an O vacancy near the interface of amorphous ZrO2 on amorphous Al2O3, 0.1 Å into the amorphous Al2O3 from interface 1, at a site bonded to 1 Al + 2 Zr | HSE (remark: one site in one model; one charge is only metastable; the glass itself may hold the carrier; the defect moves or rebonds away from this site; a nearby site is lower; a lower state of another sort isn't counted; this method missed its lab check) | thermodynamic transition level ε(+1/0) relative to the valence band maximum of amorphous ZrO2: 5.44 eV | separation between the amorphous ZrO2 conduction-band edge and the +1/0 trap level, EC − Et: -0.38 eV | thermodynamic transition level ε(+1/0) relative to the valence band maximum of amorphous Al2O3: 5.49 eV | separation between the amorphous Al2O3 conduction-band edge and the +1/0 trap level, EC − Et: -0.05 eV